DFT results

* Cs3RbCl4 (Cmmm): r²SCAN + spin-orbit coupling hole-band spin splitting 0.00 meV, spin-splitting parameter α of the valence band 0.00 eV Å, conduction band spin-splitting energy 0.00 meV, k-linear conduction-band spin-splitting coefficient 0.00 eV Å
* Mg2 Sc1 Zn1 (Cmcm, #63): r²SCAN Re ε_r at 633 nm wavelength -5.9, imaginary relative permittivity (2nk) at 633 nm 18
* In1 Ru2 Ti1 (P4/mmm, #123): r²SCAN optical reflectivity R at 450 nm 55 %, optical reflectivity R at 550 nm 55 %, optical reflectivity R at 633 nm 52 %, optical reflectivity R at 650 nm 51 %
* Ac3 K3 Np1 S8 (R-3m, #166): r²SCAN+rVV10 shifted to the HSE06 gap refractive index in the long-wavelength limit 2.02, high-frequency dielectric constant 4.06, refractive index at 589 nm 2.08, double refraction at long wavelengths 0.130, refractive-index anisotropy at 589 nm 0.152, Abbe's number 20
* Hf2 N2 Rh1 (I4/mmm, #139): r²SCAN orbital-resolved DOS at E_F for Rh 4d (eV⁻¹ per Rh atom) 0.51, orbital-resolved DOS at E_F for Hf 5d (eV⁻¹ per Hf atom) 0.30, orbital-resolved DOS at E_F for N 2p (eV⁻¹ per N atom) 0.038
* Cr3 Ga1 S5 (P1, #1): r²SCAN magnetisation μ_0M 0.20 T
* Cl1 O1 Pa1 (C2/m, #12): r²SCAN+rVV10 per-atom electron population of the occupied Pa(6d) states 1.7, protactinium 6d band centre (filled states only, valence band top at zero) -5.27 eV, per-atom electron population of the occupied Pa(5f) states 1.8, protactinium 5f band centre (filled states only, valence band top at zero) -1.52 eV, per-atom electron population of the occupied O(2p) states 4.5, oxygen 2p band centre (filled states only, valence band top at zero) -6.57 eV
* BaCuGaP2 (C2/m): r²SCAN shifted to the HSE06 gap refractive index in the long-wavelength limit 3.36, high-frequency dielectric constant 11.3, refractive index at 589 nm 3.97, double refraction at long wavelengths 0.097, refractive-index anisotropy at 589 nm 0.755, direct absorption edge (α = 1 μm⁻¹) 1.04 eV
* Sc4Mg3In (I4/mmm): r²SCAN Re ε_r at 633 nm wavelength -2.6, imaginary relative permittivity (2nk) at 633 nm 19
* Ag2 Mg3 Sc1 (P6_3/mmc, #194): r²SCAN Mg–Ag nearest-neighbor distance 2.75 Å, nearest-neighbour Mg–Mg distance 3.01 Å, Sc–Ag nearest-neighbor distance 3.09 Å
* Cd1 Pd5 Se1 (P4/mmm, #123): r²SCAN ε″ (interband, 3 eV) 11, ε″ (interband, 5 eV) 5.0
* Br8 Pu1 Tl2 U1 (P2/m, #10): HSE06 calculated bandgap 1.67 eV
* O1 Ru1 Zr6 (P-1, #2): r²SCAN elastic constant C11 233 GPa, elastic constant C12 72.1 GPa, elastic constant C13 80.0 GPa, elastic constant C22 238 GPa, elastic constant C23 84.2 GPa, elastic constant C33 223 GPa
* Ga1 K3 Se3 (P2_1/c, #14): r²SCAN+rVV10 shifted to the HSE06 gap direct absorption edge (α = 1 μm⁻¹) 3.40 eV, calculated energy difference ΔE (absorption onset minus band gap) 0.14 eV, direct absorption edge (α = 10 μm⁻¹) 3.82 eV, α_dir(589 nm) 0.00 per μm, ideal solar cell efficiency η (thickness L = 0.5 μm, direct absorption) 1.6 %
* ordered Hf0.25Zr0.25Ti0.5N (P2/m, #10): r²SCAN DOS at the Fermi level (SOC included) 0.39 per eV per atom, binding energy per atom relative to free atoms (SOC included) 6.89 eV atom⁻¹
* Ca1 Ga3 Sr2 Zn4 (P-4m2, #115): r²SCAN magnitude of the Ca quadrupole coupling constant 2.47 MHz, position of the highest-frequency peak in the calcium NQR spectrum 0.530 MHz